Simulation summary

| crystal | symmetry | case | functional | remark | result |
|---|---|---|---|---|---|
| tetragonal MgFePd6 | P4/mmm | +1% biaxial strain in the (001) plane | PBEsol | - | a-axis lattice constant 3.904 angstrom; lattice constant c 7.602 angstrom; density 10.30 g/cm^3; mean NN distance 2.699 angstrom; minimum first-shell distance around Pd 2.679 angstrom; longest Pd bond length in the first coordination shell 2.771 angstrom |
| tetragonal scheelite BiVO4 | I41/a | -0.8% biaxial strain in the (001) plane | r2SCAN | - | average electron effective mass 1.10 m₀ |
| Cu2CdIn2Se5 | Cm | -1.6% biaxial strain in the (001) plane | PBE0 | - | theoretical band gap 1.23 eV |
| orthorhombic MgHg2Zn3Te6 | Pmm2 | - | PET-OMAD-S (machine-learned potential) | - | volume 31.0 Å³ per atom |
| LuZr4TiGe4 | P4/m | - | PBEsol | - | ΔE_f -0.83 eV atom⁻¹ |
| tetragonal Ni7CuN2 | P4/mmm | on the lattice of Mn7CuN2 | HSE06 | - | net spin moment 0.46 μB/atom |
| rhombohedral Cs6BiSbSe6 | R3m | on the lattice of Cs6BiSbTe6 | r2SCAN | - | absorption edge at α = 10 μm⁻¹ 2.698 eV; 589 nm reflectivity 15.80 %; real refractive index (589 nm) 2.320; extinction coefficient at 589 nm 0.004; real refractive index (193 nm) 1.591; extinction coefficient at 193 nm 1.377 |
| tetragonal bismuth oxyselenide | I4/mmm | +1.5% shear strain between [001] and [100] | vdW-DF2 | - | theoretical direct gap E_g,dir 1.010 eV |
| rhombohedral Ge6SnSe8 | R-3 | - | HSE06 | - | theoretical band gap 0.87 eV |
| Ge7Si | P-4m2 | -0.8% biaxial strain in the (001) plane | MACE-MPA-0 (machine-learned potential) | - | volume 22.7 Å³ per atom |
| trigonal ordered Rb0.5K2.5As | P3m1 | - | LDA | doubtful: the gap is so narrow that the bands may be crossed or inverted | theoretical direct gap E_g,dir 0.256 eV |
| tetragonal Ba2Ca2PBiS | I4mm | - | HSE06 | - | theoretical band gap 0.97 eV |
| tetragonal BaLa2MgS5 | I4/mcm | - | r2SCAN | - | a-axis lattice constant 8.021 angstrom; lattice constant c 13.96 angstrom; density 4.435 g/cm^3; mean NN distance 2.655 angstrom; minimum first-shell distance around Ba 3.446 angstrom; longest Ba bond length in the first coordination shell 3.491 angstrom |
| rhombohedral cesium hexafluoroiodate(V) | R-3m | - | HSE06 | doubtful: it includes the strain energy of another functional's geometry | ΔE_f -1.93 eV atom⁻¹ |
| orthorhombic osmium tetraphosphide | C2221 | - | PBEsol | - | hole eff. mass (directional harmonic avg.) 0.338 m₀; Voigt–Reuss–Hill shear modulus 117.2 GPa; isotropic Young's modulus in the Voigt–Reuss–Hill (VRH) scheme 287.4 GPa; isotropic Poisson ratio (VRH) 0.226; polycrystalline P-wave velocity 6.994 km/s |
| orthorhombic lead zirconate | Amm2 | -0.75% uniaxial strain along [001] | PBEsol | - | average electron effective mass 0.34 m₀ |
| tetragonal CoNi2Ga | P4/mmm | -3% biaxial strain in the (001) plane | r2SCAN | - | min. optical phonon freq. at Γ (imag. as negative) 163.2 1/cm |
| BaCdAsF | P4/nmm | -0.75% uniaxial strain along [001] | evGW0@PBEsol | - | theoretical band gap 1.59 eV |
| orthorhombic SrPdSn4 | Cmcm | - | r2SCAN | - | ΔE_f -0.43 eV atom⁻¹ |
| WAl5 | R32 | +1% biaxial strain in the (10-10) plane | OFR2 | - | D(E) averaged from about 0.2 eV below to about 0.2 eV above E_F 0.269 states/eV per atom; E_strain 2.580 meV atom⁻¹; average in-plane stress (tensile positive) 3.004 GPa |
| rhombohedral InAlO3 | R3c | -0.5% biaxial strain in the (0001) plane | HSE06 | - | theoretical direct gap E_g,dir 4.187 eV; hole eff. mass (directional harmonic avg.) 2.551 m₀ |
| orthorhombic NbPd2 | Immm | at 12 GPa | LDA | - | theoretical band gap 0.00 eV |
| Zn5SeTe4 | I-4m2 | - | Stillinger-Weber (force field) | - | volume 27.2 Å³ per atom |
| Y2CoCu | P4/mmm | - | PBEsol | not the ground state | K_0 83 GPa |